| crystal | case | functional | remark | log₁₀ of the uptake-rate ratio of TiN(100) to Si3N4 at 150 °C | log₁₀ of the uptake-rate ratio of TiN(100) to Si3N4 at 250 °C | log₁₀ of the uptake-rate ratio of TiN(100) to Si3N4 at 350 °C |
|---|---|---|---|---|---|---|
| bare TiN(100) versus amorphous Si3N4 with 4.3 NH2 and 4.3 NH per nm² | initial uptake of bis(ethylcyclopentadienyl)ruthenium after the inhibitor pivalic acid (100 Pa; a layer with a one-molecule gap in each cell wherever it stays), precursor at 10 Pa | transition-state theory on rev-vdW-DF2//r2SCAN+rVV10 (no better than guessing on published processes) | this method missed its lab check on sticking probabilities; first steps on ideal surfaces, not a film's selectivity; one patch of a glass that a learned potential made; the slab has a lower form; this approach missed its lab check on selectivity; uptake on Si3N4 may be too high; uptake on TiN(100) may be too low | -42.5 | -34.3 | -28.7 |